Computed values

a Ga vacancy near the interface of Si3N4 on the polar faces of Al0.25Ga0.75N (3.2 Å into the Al0.25Ga0.75N from interface 1, the metal face, (0001), of Al0.25Ga0.75N against Si3N4, at a site bonded to 4 N) was studied in r²SCAN (remark: one site in one model; a metastable level in HSE06; the defect moves or rebonds away from this site; includes a wider rearrangement of the stack; the same calculation in HSE06 missed its lab check), where its transition level above valence band of Al0.25Ga0.75N (+3/+2) equals 0.51 eV.